First-principles data

crystal & space group & case & experimental value & theory & remark & result \\
\hline
Bi2S3 & Pnma & - & band gap = 1.3 eV (298 K) & DD-r2SCANH with spin-orbit coupling & - & computed E$_g$ 1.18 eV \\
Al$_5$VTiSi & P4/mmm & - & - & DFT (r2SCAN) & - & bulk modulus K 128 GPa \\
CaHfN2 & P63/mmc & - & - & hybrid DFT (HSE06) & - & total magnetic moment per atom 0.00 μ_B/atom \\
Sr3Lu9O15N & Pm & - & - & hybrid DFT (HSE06) & - & computed E$_g$ 4.06 eV \\
BiFeTa & F$\bar{4}$3m & non-spin-polarized & - & r2SCAN+rVV10 & - & bulk modulus K 173 GPa \\
FeNa$_2$Cl$_4$ & I4$_1$/amd & - & - & r2SCAN+U & - & total magnetic moment per atom 0.00 μ_B/atom \\
Pt$_3$CoSe$_8$ & P$\bar{3}$m1 & - & - & r2SCAN+rVV10 & - & calculated density 8.88 g/cm³; formation energy ΔE$_{cp}$ relative to the most competing phases 5 meV/atom; cohesive energy 4.17 eV atom⁻¹; DOS at E$_F$ 0.24 per eV per atom \\
ordered Cd$_{0.5}$Zn$_{0.5}$Te & R3m & - & - & r2SCAN+D3 & - & computed E$_g$ 1.28 eV \\
Pt$_3$CaGe$_2$ & Imma & - & - & DFT (r2SCAN) & - & total magnetic moment per atom 0.00 μ_B/atom \\
RhMn$_2$S$_4$ & Imma & - & - & r2SCAN+rVV10 & - & calculated density 4.47 g/cm³; formation energy ΔE$_{cp}$ relative to the most competing phases 25 meV/atom; cohesive energy 4.44 eV atom⁻¹; DOS at E$_F$ 0.20 per eV per atom \\
TaSeS & P63mc & - & - & r2SCAN+rVV10 & - & calculated density 7.76 g/cm³; formation energy ΔE$_{cp}$ relative to the most competing phases -3 meV/atom \\
MoNaO$_2$ & R$\bar{3}$m & element: Mo & - & PBEsol+U+V & - & mean Hubbard parameter U from linear-response calculations 4.26 eV; metal–ligand Hubbard ⟨V⟩ (LR) 0.82 eV; d-state share of the valence band edge calculated with PBEsol+U+V 60 % \\
CuBaB$_2$O$_5$ & C2 & - & - & DFT (r2SCAN) & - & degree of spin polarisation of a current flowing in the best direction 0.0 %; maximum altermagnetic spin splitting 0.00 eV; average AM spin splitting 0.000 eV \\
LiNaSiF$_6$ & P312 & - & - & r2SCANh & - & computed smallest valence-to-conduction band separation at the same k-point 10.17 eV; calculated density 2.87 g/cm³; formation energy ΔE$_{cp}$ relative to the most competing phases -3 meV/atom \\
W$_4$TiC$_5$ & R$\bar{3}$m & - & - & DFT (r2SCAN) & - & calculated density 13.68 g/cm³; formation energy ΔE$_{cp}$ relative to the most competing phases 31 meV/atom; cohesive energy 7.78 eV atom⁻¹; DOS at E$_F$ 0.19 per eV per atom \\
PrLi$_3$As$_2$ & P$\bar{3}$m1 & start: HSE06 & - & G0W0 from HSE06 & 4f levels left out & lowest direct QP gap from one-shot GW starting from HSE06 1.70 eV; minimum direct gap minus fundamental gap (G0W0 on HSE06) 0.75 eV \\